Calculated properties

RuO(tmm) adsorbed on Ru(0001), tmm: trimethylenemethane by optB88-vdW//rev-vdW-DF2 (remark: the same calculation in rev-vdW-DF2 missed its lab check) -> E$_f$ (vs. Ru(s), CH$_4$(g), H$_2$O(g), H$_2$(g)) 3.34 eV